At the PBEsol level, Ca3SeC3 in P-6m2, #187 shows a hole effective mass (harmonic mean over directions) of 0.590 m_0, an arithmetic mean of the Voigt and Reuss shear moduli of 30.98 GPa, a VRH Young's modulus of 79.93 GPa, an elastic stiffness coefficient c11 of 113.7 GPa and an elastic stiffness coefficient c12 of 64.16 GPa.
According to TM, MoWS3Se in P2/m, #10 has a hole effective mass (harmonic mean over directions) of 0.861 m_0.